Simulation summary

Al₅Ba₃(101̄0) slab (space group P6₃/mmc), top layer 2 Ba, then 2 Al and, on the other side, top layer 2 Al, then Al
functional: r2SCAN meta-GGA
mean surface energy γ: 0.69 J m⁻²
average of the principal surface stresses (mean of both faces, tension positive): 0.3 N/m

Cu₂SrGeSi(001) slab (space group I4mm), top layer Sr, then Si and, on the other side, top layer Ge, then 2 Cu
functional: r2SCAN meta-GGA
mean surface energy γ: 1.22 J m⁻²
average of the principal surface stresses (mean of both faces, tension positive): 0.0 N/m

Rh₁₄Sr₅B₁₀(001) slab (space group Fmmm), top layer 3 Rh, then 2 B and Sr and, on the other side, top layer Sr, then 2 B
functional: r2SCAN meta-GGA
mean surface energy γ: 2.02 J m⁻²
average of the principal surface stresses (mean of both faces, tension positive): -0.1 N/m

Ga₅PtU(100) slab (space group P4/mmm), top layer 3 Ga, then UPtGa₂ and, on the other side, top layer UPtGa₂, then 3 Ga
functional: r2SCAN meta-GGA
mean surface energy γ: 1.17 J m⁻²
average of the principal surface stresses (mean of both faces, tension positive): 1.5 N/m

ordered Hf₀.₇₅Zr₀.₂₅N(101̄1) slab (space group P6₃/mmc), top layer N (out of HfN₂), then Hf (out of HfN₂), Zr (out of ZrN), N (out of ZrN), N, N (out of HfN₂), Hf, Hf, HfN (out of HfN₂), ZrN, Hf, N (out of ZrN) and N and, on the other side, top layer Zr (out of ZrN), then N, N (out of HfN₂), Hf, HfN (out of HfN₂), Zr (out of ZrN), Hf, N (out of ZrN), N, 2 N (out of HfN₂), Hf, Hf, Hf, HfN (out of HfN₂) and N
functional: r2SCAN meta-GGA
mean surface energy γ: 2.23 J m⁻²
average of the principal surface stresses (mean of both faces, tension positive): 4.1 N/m

HgGeS(001) slab (space group Pmmn), top layer GeS, then GeS and, on the other side, top layer Hg, then Hg
functional: r2SCAN+rVV10
mean surface energy γ: 0.26 J m⁻²
average of the principal surface stresses (mean of both faces, tension positive): 0.0 N/m

SnCrCuS₄(001) slab (space group Imma), top layer 2 S, then 2 Sn and, on the other side, top layer Cu, then Cr₂S₄
functional: r2SCAN meta-GGA
mean surface energy γ: 0.64 J m⁻²
offset of occupied surface levels above the VB edge: 0.38 eV
average of the principal surface stresses (mean of both faces, tension positive): 0.6 N/m

AlGa₂Ag₃Se₆(105) slab (space group I4̄), top layer Ag, then Se, Ag, GaSe, Se, GaSe, Ag, Se, Ag and AlSe and, on the other side, top layer GaSe, then Se, AlSe, Ag, Se, Ag, GaSe, Se and AlSe
functional: r2SCAN meta-GGA
mean surface energy γ: 0.40 J m⁻²
offset of occupied surface levels above the VB edge: 0.20 eV
average of the principal surface stresses (mean of both faces, tension positive): 0.3 N/m

Cu₂CaGe₂(101) slab (space group I4/mmm), top layer Ca, then Cu and, on the other side, top layer Cu, then Ge
functional: r2SCAN meta-GGA
mean surface energy γ: 1.18 J m⁻²
average of the principal surface stresses (mean of both faces, tension positive): 0.4 N/m

Al₂TbSi₂(101̄0) slab (space group P3̄m1), top layer Tb, then AlSi and, on the other side, top layer AlSi, then AlSi
functional: r2SCAN meta-GGA
mean surface energy γ: 1.17 J m⁻²
average of the principal surface stresses (mean of both faces, tension positive): 0.6 N/m

Ir₂DyB₂(001) slab (space group Fddd), top layer DyB₂, then 2 Ir and, on the other side, top layer 2 Ir, then DyB₂
functional: r2SCAN meta-GGA
mean surface energy γ: 2.14 J m⁻²
average of the principal surface stresses (mean of both faces, tension positive): 2.6 N/m

ordered In₁.₇₅Ga₀.₂₅O₃(001) slab (space group C2/c), top layer In, then In₂O₆ and, on the other side, top layer InO₂, then InGaO₂
functional: r2SCAN meta-GGA
mean surface energy γ: 1.32 J m⁻²
offset of occupied surface levels above the VB edge: 0.35 eV
average of the principal surface stresses (mean of both faces, tension positive): 1.3 N/m

Al₂ZrSc(001) slab (space group P4/mmm), top layer Al, then Zr and, on the other side, top layer Sc, then Al
functional: r2SCAN meta-GGA
mean surface energy γ: 1.79 J m⁻²
average of the principal surface stresses (mean of both faces, tension positive): -0.1 N/m

FeSc₆As₂(0001) slab (space group P6̄2m), top layer Sc₃Fe, then Sc₃As₂ and, on the other side, top layer Sc₃As₂, then Sc₃Fe
functional: r2SCAN meta-GGA
mean surface energy γ: 1.33 J m⁻²
average of the principal surface stresses (mean of both faces, tension positive): 1.6 N/m

La4Pt2Bi (space group Cmcm), (010) surface, ending in 2 La over La and, on the other side, ending in La over Bi
functional: r2SCAN meta-GGA
mean surface energy γ: 0.97 J m⁻²
average of the principal surface stresses (mean of both faces, tension positive): -0.3 N/m

Rh₃LaB(110) slab (space group Pm3̄m), top layer 2 Rh, then LaRhB and, on the other side, top layer LaRhB, then 2 Rh
functional: r2SCAN meta-GGA
mean surface energy γ: 1.92 J m⁻²
average of the principal surface stresses (mean of both faces, tension positive): 1.4 N/m

SnFe₄Ti(111) slab (space group F4̄3m), top layer half a plane of Sn, then Fe and, on the other side, top layer half a plane of Sn, then 3 Fe
functional: r2SCAN meta-GGA
mean surface energy γ: 1.99 J m⁻²
average of the principal surface stresses (mean of both faces, tension positive): 1.0 N/m

L21 MnFe₂Si(111) slab, top layer Mn, then Fe and, on the other side, top layer Fe, then Si
functional: r2SCAN meta-GGA
mean surface energy γ: 2.40 J m⁻²
average of the principal surface stresses (mean of both faces, tension positive): -0.4 N/m

Ga₃PtSr₂(101̄2) slab (space group P6̄m2), top layer PtGa, then Sr and, on the other side, top layer 2 Ga, then Sr
functional: r2SCAN meta-GGA
mean surface energy γ: 0.78 J m⁻²
average of the principal surface stresses (mean of both faces, tension positive): 0.3 N/m

Co₄FeMn₃(100) slab (space group P4/mmm), top layer 4 Co, then Mn₃Fe and, on the other side, top layer Mn₃Fe, then 4 Co
functional: r2SCAN meta-GGA
mean surface energy γ: 2.41 J m⁻²
average of the principal surface stresses (mean of both faces, tension positive): 1.3 N/m

ordered Ta₀.₅Nb₀.₅C(101̄1) slab (space group R3̄m), top layer Nb, then C and, on the other side, top layer C, then Ta
functional: r2SCAN meta-GGA
mean surface energy γ: 2.92 J m⁻²
average of the principal surface stresses (mean of both faces, tension positive): 0.2 N/m

Al₂IrRhFe₂Ti₂(001) slab (space group P4̄m2), top layer FeRh, then TiAl and, on the other side, top layer TiAl, then FeIr
functional: r2SCAN meta-GGA
mean surface energy γ: 3.20 J m⁻²
average of the principal surface stresses (mean of both faces, tension positive): 3.2 N/m

NiFe₃N(100) slab (space group Pm3̄m), top layer FeNi, then Fe₂N and, on the other side, top layer Fe₂N, then FeNi
functional: r2SCAN meta-GGA
mean surface energy γ: 1.80 J m⁻²
average of the principal surface stresses (mean of both faces, tension positive): 1.4 N/m

nine-layer rhombohedral RuBaO₃(101̄4) slab, top layer Ru, then 2 O and, on the other side, top layer 2 O, then Ba
functional: r2SCAN meta-GGA
mean surface energy γ: 0.99 J m⁻²
average of the principal surface stresses (mean of both faces, tension positive): 0.2 N/m